DFT results

formula & symmetry & system & functional & remark & calculated E$_g$ [eV] \\
\hline
MgSc$_2$Rh & P4/mmm & at the lattice parameters of MgSc$_2$Co & HSEsol & - & 0.0 \\
V$_2$Mn$_4$GeSi & I4mm & - & r²SCAN & doubtful & 0.0 \\
Hf$_6$Zn$_4$InPb & I4/mmm & (001)-plane biaxial strain: +3% & HSE06 & - & 0.0 \\
Al5SiS4 & I4/m & at 8 GPa & HSE06 & - & 0.0 \\